- CaMnF6 [R-3m]: N12 volume 11 Å³/atom
- Al2SnSe [I-42d]: PET-MAD-S 1.6 (machine-learned potential) volume 27 Å³/atom